With DFT (PBEsol), we obtain for orthorhombic ordered CdS0.5Te0.25Se0.25 (#38) a calculated VBM–CBM gap of 0.17 eV.